First-principles data

compound  space group  system  method  HSE06 hole DOS mass [m_0]
orthorhombic AgAl3AsPS2  #26  carriers: holes  HSE06 with spin-orbit coupling where it matters, at 300 K  1.08